We ran TASK on Cd2SnSiAsSb3 (#1) and found that its average electron effective mass is 0.05 m0.
We ran DFT-PBEsol on Ca4PBr5 (#12) and found that its average electron effective mass is 0.52 m0.
We ran TASK on In2Al3As2Sb3 (#160) and found that its average electron effective mass is 0.09 m0.
When TiSiO4 (titanium orthosilicate) (#13) is calculated with DFT (r2SCAN) (remark: doubtful), the average electron effective mass is 1.72 m0.
We ran DFT (r2SCAN) on MgB2Se2S2 (Cm) and found that its average electron effective mass is 0.55 m0.
When InAl4P5 (R3m) is calculated with r2SCAN+SOC, the average electron effective mass is 0.34 m0.
We ran MVS on HgMg2S2Se (R3m) and found that its average electron effective mass is 0.22 m0.
When PbP2O6 (#12) is calculated with HSEsol, the average electron effective mass is 0.60 m0.
When InGa2P2Sb (#8) is calculated with hybrid DFT (HSE06), the average electron effective mass is 0.09 m0.
When Y3Sc2In2N7 (I4/mmm) is calculated with HSE12s, the average electron effective mass is 0.29 m0.
We ran DFT-PBEsol on InBN2 (#115) and found that its average electron effective mass is 0.16 m0.
We ran mBJ on La3Au3SbAs2H3 (#146) and found that its average electron effective mass is 0.96 m0.
When Sc5Y3N8 (R-3m) is calculated with hybrid DFT (HSE06), the average electron effective mass is 0.24 m0.
When Cs2TaOCl5 (#107) is calculated with TM, the average electron effective mass is 1.56 m0.
We ran LDA+U on AuIrO2 (#194) and found that its average electron effective mass is 0.64 m0.
When Ba3MgO4 (#65) is calculated with DFT-PBEsol, the average electron effective mass is 0.56 m0.
We ran HSE12s+SOC on Na2Ag2TiS4 (C222) and found that its average electron effective mass is 0.63 m0.
When RaPtBr6 (#166) is calculated with DFT (r2SCAN) (remark: doubtful), the average electron effective mass is 0.42 m0.
We ran DFT (r2SCAN) on LaYLuAlO6 (#146) (remark: doubtful: two programs disagree under PBEsol) and found that its average electron effective mass is 1.41 m0.
When ThSe2Cl2 (#12) is calculated with rVV10, the average electron effective mass is 0.37 m0.
When Al2Te2S (P1) is calculated with DFT (r2SCAN), the average electron effective mass is 0.44 m0.
We ran DFT-PBEsol on Cd4S2SeTe (#115) and found that its average electron effective mass is 0.06 m0.
We ran TASK on MgTlInCl4 (#8) and found that its average electron effective mass is 0.84 m0.
When Zn2SeTe (I-42d) is calculated with vdW-DF-cx, the average electron effective mass is 0.08 m0.
When KCdPO4 (I-4) is calculated with DFT-PBEsol, the average electron effective mass is 0.56 m0.
We ran TASK on GaSi2HS (#156) and found that its average electron effective mass is 0.29 m0.
We ran DFT-PBEsol on Al4NPAs2 (#115) (remark: doubtful) and found that its average electron effective mass is 0.26 m0.
We ran rev-vdW-DF2 on La2Pt2IBr (#12) (remark: doubtful) and found that its average electron effective mass is 3.04 m0.
We ran r2SCAN+rVV10 on SrAl2Ga2S7 (#2) (remark: doubtful) and found that its average electron effective mass is 1.27 m0.
When Tl3GaO4Cl4 (#42) is calculated with HSE06+D3(BJ), the average electron effective mass is 0.28 m0.
We ran r2SCAN+rVV10 on Pb2Hg4Se3S3 (#1) and found that its average electron effective mass is 0.43 m0.
We ran r2SCAN+D3(BJ) on Sr2PdPtO6 (#149) (remark: doubtful) and found that its average electron effective mass is 1.68 m0.